Within r²SCAN+rVV10, the reaction Sn-O + H2O → Sn-OH + H-O of one molecule with one Sn-O bond in a-SnO2 (for one 2.22 Å Sn–O linkage taken as typical, its target Sn having 7 bonds to O and its leaving O bridging 3 Sn at 113° and 139° to the linkage, with the molecule at the site before reaction) (remark: a learned potential made the glass; other bonds change too) is found to have a distance from the attacked Sn to the leaving O of 2.60 Å, a distance from the attacked Sn to the molecule's O of 2.12 Å, a distance from the molecule's O to the transferred H of 1.00 Å and a distance from the leaving O to the transferred H of 3.44 Å.